LAK on r²SCAN geometries gives an O atom (bonded to 1 In and 2 Ga; 3.46 Å from the defect) at interstitial H (charge -1; as a hydroxyl; nearest metals Ga at 2.4 Å, In at 2.5 Å, In at 2.8 Å, In at 3.2 Å and Zn at 3.3 Å) in amorphous phase of InGaZnO4 (3 K/ps quench) (remark: such values missed their lab check; a learned potential made the glass; it may ionize in a larger cell; metals trap two of the electrons, and in HSE06 such forms are almost never as stable as charge +1; includes a lasting rearrangement of the glass) a ¹⁷O NMR quadrupolar coupling parameter C_Q of 4.55 MHz.

r²SCAN ΔSCF on r²SCAN+rVV10 geometries predicts that a B atom (in BCl2; bonded to 2 Cl, and to O of the surface) of the adsorbed product of the step O-H* + BCl3 → O-BCl2* + HCl on amorphous SiO2 surface at a coverage of 4.1 OH per nm² (at a coverage of 0.69/nm²) (remark: not checked against measurements; one small patch, and a learned potential made the glass; the surface is metastable, as it has a lower form; the product may have lower forms) has a XPS chemical shift of B 1s vs. B bonded to 3 Cl in BCl3(g) of -0.58 eV, a B 1s BE shift, initial-state part (reference: B bonded to 3 Cl in gas-phase BCl3) of -0.12 eV and a final-state term of ΔBE(B 1s) vs. gas-phase BCl3 (reference B bonded to 3 Cl) of -0.46 eV.